Computed values

We ran PBE on monoclinic Zr2N2O [P21/m] (under biaxial strain of +1.5% in the (001) plane) and found that its average volume per atom is 13.2 Å^3/atom.